Rb₂Hg₃Te₄ (space group No. 72) by DFT-r2SCAN -> total magnetic moment per atom 0.0 Bohr magnetons per atom
Rb2Mn3O2(SeO3)2 (space group C2) by DFT-r2SCAN -> atomic volume 17 Å³ per atom
ordered Na₀.₅Li₀.₅MgF₃ (space group No. 26) by DFT-r2SCAN -> density ρ 2.96 g/cm^3, cohesive energy (E_coh) 4.65 eV atom⁻¹
Sm₂RhAu (space group No. 225) by DFT-PBE -> formation energy per atom -0.7 eV atom⁻¹